First-principles data

Within DFT-r2SCAN, iodine on the selenium site (next to 4 Cd) in trigonal Cd3Hg3S4Se2 in P3m1, No. 156 (1 out of 6) is found to have a substitution energy of 0.71 eV.
Within DFT (LDA), I substituting for Te in rock-salt GaTe in Fm-3m (1 in 16) (remark: doubtful: it includes the strain energy of another functional's geometry) is found to have a substitution energy of -0.54 eV.
Within TM, oxygen on the carbon site in rhombohedral Sc5C in R-3m, No. 166 (1 out of 4) (remark: doubtful: it includes the strain energy of another functional's geometry) is found to have a substitution energy of -5.18 eV.
Within DFT (LDA), Ga substituting for Si (site 4 of 6) in Si8CGe7 in Pmm2 (1 in 16) (remark: doubtful: it includes the strain energy of another functional's geometry) is found to have a substitution energy of 0.55 eV.